Compound; Symmetry; Functional; Remark; net spin moment [μB/atom]
Sc3Ni4Sb4; I-42m; DFT-PBE; -; 0.00
Nb1 S1 Se1; P63mc, hexagonal; r²SCAN+rVV10; the magnetic order is undecided; 0.28
F2 Ti1; Fm-3m, cubic; DFT-HSE06; -; 0.00
H3 Ni4; Pm-3m, cubic; DFT-PBE; -; 0.04
O2 Sb1 Tl1; C2/c, monoclinic; r²SCAN+rVV10; -; 0.00
Ba4 Fe3 O12 Ti1; Im-3, cubic; r²SCAN+U; -; 0.60
Ga1 Mg1 Pd2; Fm-3m, cubic; DFT-PBE; -; 0.00
IrBe2; P-62m; DFT-r2SCAN; -; 0.00
Be7 Cr6; R-3m, rhombohedral; DFT-PBE; -; 0.00
In1 Pt2 Sr2; Immm, orthorhombic; DFT-r2SCAN; -; 0.00
Cd(OH)Cl·H2O; Cm, monoclinic; r²SCAN+rVV10; -; 0.00
Cl3 Ni1 Tl1; P63/mmc, hexagonal; DFT-PBE; -; 0.00
Fe1 Nb1 O8 V2; Cm, monoclinic; r²SCAN+U; -; 0.00
AgNiOsO4; P2/m; r²SCAN+U; -; 0.14
Ag1 In1 Te4 Zn2; I-42m, tetragonal; DFT-HSE06; -; 0.00
ordered GdBr0.5Cl1.5; P3m1, trigonal; r²SCAN+rVV10; the magnetic order is undecided; 2.67
Br1 Cs2 I3 Mg1; Immm, orthorhombic; DFT-r2SCAN; -; 0.00
Cu1 Ni1 O8 Te2; P21/c, monoclinic; DFT-r2SCAN; -; 0.00
Co3 Mn1 Sc2; R-3m, rhombohedral; DFT-r2SCAN; -; 1.06
Gd1 Pt2 Sn1; P63/mmc, hexagonal; DFT-r2SCAN; -; 1.80
HgIBr; P212121; DFT-r2SCAN; -; 0.00
Cl5 O1 P1 S1; P21/m, monoclinic; r²SCAN+D4; -; 0.00
BaCuScTe2S; Cmcm; DFT-r2SCAN; -; 0.00
cubic KOsO3; -; DFT-PBE; -; 0.06
Ba1 Mn2 Sn2; I4/mmm, tetragonal; DFT-r2SCAN; -; 0.00
Ag1 Cr1 S4 Sb1; Imma, orthorhombic; DFT-r2SCAN; -; 0.30
B1 Cs3 O3; Cmcm, orthorhombic; DFT-PBE; -; 0.00
Br9 Cs3 Ti2; P63/mmc, hexagonal; r²SCAN+U+rVV10; -; 0.00
Ac3 As1 Bi2; P-3m1, trigonal; DFT-r2SCAN; -; 0.00
LaNi4Al; P-6m2; DFT-r2SCAN; -; 0.00
Cu2 H3 Rb1; Cmcm, orthorhombic; DFT-r2SCAN; -; 0.00
Be2 F6 Mg1; C2, monoclinic; DFT-HSE06; -; 0.00